Compound & Case & Method & Remark & ¹¹⁵In NQCC (C_Q) [MHz] \\
\hline
non-crystalline InGaZnO₄ formed by cooling at 270 kelvin per picosecond & In atom (bonded to 6 O; 3.22 Å from the defect) at interstitial H (charge -1; as H on metal; nearest metals Ga at 1.7 Å, Zn at 1.8 Å, Zn at 2.6 Å, In at 3.0 Å and Ga at 3.1 Å) & LAK on r²SCAN geometries & such values missed their lab check, which had only other elements; a learned potential made the glass; usually not the lowest form at this charge & -181 \\